formula, symmetry, functional, remark, ω_max(Γ) [cm^-1]
tetragonal Rb2Ga2PbSn, "P4mm, No. 99", MACE-MPA-0 (machine-learned potential), without LO-TO splitting, 133
orthorhombic Pb2HgSnS4, "Pmm2, No. 25", SevenNet-0 (machine-learned potential), without LO-TO splitting, 228